Task: estimate the r²SCAN+U result for NiAgF6 (No. 148).
Answer: averaged Ag self-IFC 310 N/m, averaged Ni self-IFC 460 N/m and averaged F self-IFC 114 N/m

Q: What does r²SCAN+rVV10 give for 2H-molybdenum disulfide (No. 194)?
A: The averaged Mo self-IFC is 422 N/m and the averaged S self-IFC is 210 N/m.

Q: What does r²SCAN give for Gd2CBr (No. 194)?
A: The averaged Gd self-IFC is 137 N/m, the averaged C self-IFC is 101 N/m and the averaged Br self-IFC is 60 N/m.

Task: estimate the r²SCAN result for bcc tantalum.
Answer: averaged Ta self-IFC 149 N/m

Q: What does r²SCAN+U give for VNbBa2O6 (No. 139)?
A: The averaged Ba self-IFC is 119 N/m, the averaged Nb self-IFC is 433 N/m, the averaged V self-IFC is 263 N/m and the averaged O self-IFC is 170 N/m.

Task: estimate the r²SCAN+U result for CoSnO3 (R-3).
Answer: averaged Co self-IFC 157 N/m, averaged Sn self-IFC 423 N/m and averaged O self-IFC 207 N/m

Task: estimate the r²SCAN result for Sr2YSbO6 (R-3).
Answer: averaged Sr self-IFC 97 N/m, averaged Y self-IFC 282 N/m, averaged Sb self-IFC 606 N/m and averaged O self-IFC 186 N/m

Q: What does r²SCAN give for spinel ZnY2S4?
A: The averaged Y self-IFC is 149 N/m, the averaged Zn self-IFC is 71 N/m and the averaged S self-IFC is 109 N/m.

Task: estimate the r²SCAN result for V2ZnCuO7 (No. 5).
Answer: averaged Cu self-IFC 192 N/m, averaged Zn self-IFC 153 N/m, averaged V self-IFC 755 N/m and averaged O self-IFC 249 N/m

Task: estimate the r²SCAN+U result for PdCrSbO6 (P42nm).
Answer: averaged Pd self-IFC 596 N/m, averaged Cr self-IFC 349 N/m, averaged Sb self-IFC 533 N/m and averaged O self-IFC 262 N/m

Task: estimate the r²SCAN+U result for Fe4Cu3GdO12 (No. 204).
Answer: averaged Gd self-IFC 129 N/m, averaged Cu self-IFC 359 N/m, averaged Fe self-IFC 238 N/m and averaged O self-IFC 204 N/m

Q: What does r²SCAN+rVV10 give for Sn2KBr5 (No. 140)?
A: The averaged K self-IFC is 18 N/m, the averaged Sn self-IFC is 58 N/m and the averaged Br self-IFC is 44 N/m.